At the mBJ level, akimotoite (magnesium metasilicate) (R-3, #148) (-2% biaxial strain in the (0001) plane) shows an electron effective mass of 0.44 m₀. According to PBE+D3(BJ), WMoS2Se2 (P3m1, #156) (+4.5% biaxial strain in the (0001) plane) has an E(ε) − E(0) of 54.52 meV atom⁻¹ and a mean in-plane stress σ∥ (positive = tensile) of 9.895 GPa. At the CHGNet 0.3.0 (machine-learned potential) level, theta-tantalum nitride (+1% biaxial strain in the (0001) plane, other dimensions held) (remark: without LO-TO splitting) shows a top zone-centre optical mode of 575 cm^-1. According to PBE+D3(BJ), TiSSe (R3m, #160) has a ρ_calc of 4.516 g/cm³, a mean nearest-neighbor separation of 2.465 Å, a length of lattice vector a of 3.374 Å, a unit-cell parameter c of 17.78 Å and an average Ti-site bond length (6 nearest neighbors) of 2.494 Å. At the DFT (PBE) level, Cd4Se2STe (Pmm2) (-3% uniaxial strain along [100]) shows an E(ε) − E(0) of 3.991 meV atom⁻¹ and a uniaxial tensile stress (negative in compression) of -1.327 GPa. According to vdW-DF-cx, HfV (P-6m2, #187) has a calculated band gap Eg of 0.00 eV. According to MACE-MPA-0 (machine-learned potential), PbBeS2 (P3m1, #156) (remark: doubtful: it relaxed to a cell whose proportions differ from the given one's by over 8%) has an enthalpy of formation of -0.53 eV/atom. According to DFT (PBEsol), an atomically thin sheet of WSeTe (remark: doubtful) has a valence band maximum below the vacuum level of 5.33 eV.